HSE06 on r2SCAN+rVV10 geometries gives GaN (wurtzite), Ti content 12.5% of cation sites, compensating cation vacancies 4.17% of cation sites (zero external stress, single Ga40Ti6N48 SQS cell, concerted ferroelectric switching via layered hexagonal geometry) a calculated E_gap (at the transition state) of 2.69 eV.